First-principles data

When TiAuIn2 in P4/mmm is calculated with PBEsol, the E_form is -0.27 eV per atom.

We ran vdW-DF3-opt1 on orthorhombic Bi4SbSc5 in Immm, No. 71 and found that its E_form is -0.81 eV per atom.

We ran HSE06 on tetragonal CaCuLa2Sr in P4/mmm, No. 123 and found that its E_form is 0.09 eV per atom.

We ran PET-MAD-S 1.6 (machine-learned potential) on tetragonal Cu3Sn in I4/mmm, No. 139 and found that its E_form is 0.07 eV per atom. Experiment gives Cu3Sn (ε) a formation enthalpy of -33 kJ/mol (298 K).